Calculated properties

Calculations on In on La's site in hexagonal La2O3 (space group P-3m1) with DD-RSH-CAM (remark: r2SCAN misplaces the host's 4f levels; the host's gap may be too wide) yield a (0/2-) CTL above the VBM of 4.30 eV and a (0/2-) CTL below the CBM of 1.93 eV.
Calculations on the Ti_Hf–Hᵢ complex in ferroelectric orthorhombic HfO₂ (charge +2, C1 symmetry, local vibrational mode: the highest of 3, mainly a stretch of O-H) with r2SCAN (remark: the neighbours' giving way would lower it by roughly 2%) yield a v = 0 → 1 transition wavenumber in this mode's one-dimensional anharmonic potential of 3344 cm⁻¹, an anharmonic wavenumber of the first overtone of 6475 cm⁻¹, an anharmonic v = 0 → 1 transition wavenumber on deuteration (H → D) of 2473 cm⁻¹, an anharmonic isotopic frequency ratio ν_H/ν_D of 1.352 and a relative anharmonic shift from the harmonic wavenumber of -5.7 %.